Within PBEsol, the potassium samarium palladium oxide KSmPdO3 (space group C2/m) is found to have a ΔE(f → empty bands) in the Hubbard-I limit of 6.2 eV.

Eu(PF6)Cl (space group R3m) was studied in PBEsol, where its ΔE(f → empty bands) in the Hubbard-I limit equals 3.6 eV.